Simulation summary

1. Al2O3, oxygen recoil atom, corundum phase, site bonded to 4 aluminum atoms, 190-atom box at 0 K, knock-on in the [-0.57 1 -0.43 -0.25] direction, 48° from head-on with a bonded neighbor, initial line of flight missing the oxygen atom 4.5 Å ahead by 1.1 Å: r2SCAN molecular dynamics (remark: this method missed its lab check in oxides; from the kinematics of one head-on collision with a free atom) minimum xenon ion kinetic energy to reach the recoil threshold for any stable defect 80.3 eV, knock-on threshold E_th (incident electron energy, any stable defect) 191 keV
2. H_O (one H on an O site) in amorphous In-Ga-Zn oxide with In:Ga:Zn = 5:1:6, average over sites: HSE06 (remark: a learned potential made the glass; not checked against measurements) reaction energy (eV/H) for vacancy filling from gaseous H2, empty q = 0, filled q = +1, Fermi level pinned at the CBM, negative = favorable -0.50 eV, reaction energy (eV/H) for vacancy filling from gaseous H2, empty q = +2, filled q = +1, Fermi level pinned at the CBM, negative = favorable -0.21 eV